At the transition-state theory on optB88-vdW//r2SCAN+rVV10 (no better than guessing on published processes) level, the initial uptake of MoO2Cl2 with no inhibitor on clean Ru(101̄0) surface versus an a-HfO₂ surface with 6.7 OH groups per nm² (under 10 Pa of precursor) (remark: r2SCAN+rVV10 missed its lab check on sticking probabilities; first steps on ideal surfaces, not a film's selectivity; one patch of a glass that a learned potential made; this approach missed its lab check on selectivity; uptake on Ru(10-10) may be too high) shows an orders of magnitude by which uptake on Ru(101̄0) is faster than on HfO₂ at 250 °C of 0.0, an orders of magnitude by which uptake on Ru(101̄0) is faster than on HfO₂ at 400 °C of 0.0 and an orders of magnitude by which uptake on Ru(101̄0) is faster than on HfO₂ at 550 °C of 0.1.